Within r2SCAN, neodymium silver germanide (NdAg2Ge2) (I4/mmm, no. 139) (remark: 4f moments left out) is found to have a net magnetic moment μ of 0.00 μB per atom.

Within phonons alone in r2SCAN, at 300 K, HfGeAs (P4/nmm) is found to have an electronic mean free path ℓ at T = 300 K calculated with r²SCAN of 8.6 nm.

TaHfKRbON<sub>3</sub> (Pbca) was studied in HSE06, where its calculated E<sub>g</sub> equals 3.49 eV.

a Re<sub>5</sub>WTi<sub>2</sub>(01-18) slab (R-3m) was studied in r2SCAN, where its workfunction equals 4.88 eV.

ZnCdHg<sub>2</sub>S<sub>4</sub> (I-42m) (temperature: 600, bands: hse06, carriers: holes, doping: 19) was studied in r2SCAN's bands fitted to HSE06's (with spin-orbit coupling), where its HSE06+SOC band gap of the bands used equals 1.42 eV.

Within r2SCAN+rVV10, Hg8Mo3O13 (P2/c) is found to have a ΔH<sub>f</sub> of -1.23 eV/atom.

Within HSE06, HgTl<sub>2</sub>S<sub>2</sub> (Pnnm) is found to have a calculated E<sub>g</sub> of 1.59 eV.

Within HSE06, titanium nitride fluoride (Pmmn) is found to have a calculated E<sub>g</sub> of 1.73 eV.

TiFe4Co4ZnGa2 (I-4m2) was studied in r2SCAN, where its volume equals 12.0 Å^3/atom.

NiRe<sub>3</sub> (Pm-3m) was studied in r2SCAN, where its volume equals 13.6 Å^3/atom.

Within HSE06, Be<sub>3</sub>SiSb<sub>2</sub>Te<sub>2</sub> (P-4m2) is found to have a calculated minimum direct band gap of 1.56 eV.

BeCo2O4 (Imma) was studied in Boltzmann equation in the hybrid HSE06, where its wave-like tunneling fraction of κ<sub>L</sub> at 300 K from the Boltzmann transport equation with HSE06 equals 1.74 %, its lattice thermal conductivity anisotropy ratio κ<sub>max</sub>/κ<sub>min</sub> at 300 K (BTE, HSE06) equals 1.30, its HSE06 lattice thermal conductivity along the least conductive direction at 300 K equals 33.3 W/m·K, its HSE06 mean relative line width of the phonon modes at 300 K from the Peierls-Boltzmann equation equals 0.39 % and its direction-averaged lattice thermal conductivity κ<sub>lat</sub> at 300 K from the HSE06 phonon BTE equals 37.62 W/m·K.

Within HSE06, on the structure from r2SCAN, of the electrons alone, at long wavelengths, Hf<sub>4</sub>Gd<sub>2</sub>O<sub>11</sub> (Cm) is found to have an index of refraction of 2.049 and an optical anisotropy Δn of 0.022.

Sb<sub>4</sub>O<sub>4</sub>BrF<sub>3</sub> (P2<sub>1</sub>/m) was studied in r2SCAN+rVV10, where its G equals 16 GPa and its modulus of elasticity in tension equals 40 GPa.

BeLi<sub>6</sub>O<sub>4</sub> (P6<sub>3</sub>mc) was studied in r2SCAN, where its theoretical density equals 2.28 g/cc, its energy relative to the most stable decomposition products equals 15 meV/atom and its atomisation energy per atom equals 4.39 eV/atom.

Within r2SCAN+rVV10, scandium oxybromide (Pnma) is found to have a ΔH<sub>f</sub> of -3.02 eV/atom.

BeCu<sub>2</sub>GeSe<sub>4</sub> (I-4) (temperature: 300) was studied in r2SCAN, where its κ<sub>ph</sub> ∥ c (300 K, BTE, r2SCAN) equals 8.04 W/m·K.

CaSnN2 (R-3m) (wavelength: 355, thickness: 2000, diameter: 50, bias: 3, gap: HSE06, bands: semilocal) was studied in HSE06, with r2SCAN's spin-orbit correction, where its calculated photodiode band gap equals 2.85 eV.

Within r2SCAN, the (110) surface of NiIrSi (F-43m) (no spin) is found to have a γ<sub>surf</sub> of 2.24 J/m2.

Ag2BeSiO4 (Pc, no. 7) was studied in r2SCAN, where its bulk elastic modulus equals 138 GPa.

Within r2SCAN+rVV10, calcium peroxide (P3<sub>1</sub>21) is found to have a bulk elastic modulus of 106 GPa.

Zn<sub>2</sub>SrBaO<sub>4</sub> (Amm2) was studied in r2SCAN, where its net magnetic moment μ equals 0.00 μB per atom.

Pt<sub>3</sub>Cu<sub>2</sub>O<sub>8</sub> (C2/m) was studied in r2SCAN+U, where its volume equals 11.4 Å^3/atom.

a Bi<sub>2</sub>CaSr<sub>6</sub>F<sub>10</sub>(109) slab (I4/mmm) was studied in r2SCAN, where its workfunction equals 2.58 eV.

Within derived from perturbation theory for the dielectric response (r2SCAN), V7SbO20 (P1) is found to have a maximum principal refractive index n<sub>max</sub> of 2.54 and a largest principal Born effective charge of V of 10.21 e.

Within r2SCAN+rVV10, Mg2GeSe4 (I-42m) is found to have a calculated E<sub>g</sub> of 2.39 eV. Experimentally, Mg2GeSe4 (orthorhombic, Pnma) has a band gap of 2.02 eV (single crystal).

Within r2SCAN+U, a Cs<sub>7</sub>Cu<sub>7</sub>O<sub>16</sub>(110) slab (Cmcm) is found to have a γ<sub>surf</sub> of 0.17 J/m2.

Au3Sn5P6 (I-43m) was studied in r2SCAN+rVV10, where its ΔH<sub>f</sub> equals -0.04 eV/atom.

Within PBEsol, Mo<sub>5</sub>Ta<sub>6</sub>Hf (P4/mmm) is found to have a net magnetic moment μ of 0.00 μB per atom.

B<sub>6</sub>TeO<sub>12</sub> (R-3) was studied in HSE06, where its calculated minimum direct band gap equals 6.20 eV, its theoretical density equals 3.21 g/cc and its energy relative to the most stable decomposition products equals 42 meV/atom.

CdBe5Se6 (P-4m2) was studied in HSE06, where its calculated E<sub>g</sub> equals 2.47 eV.

Within r2SCAN+rVV10, the (21-31) surface of Sn3GeTe4 (R3m) is found to have a γ<sub>surf</sub> of 0.40 J/m2.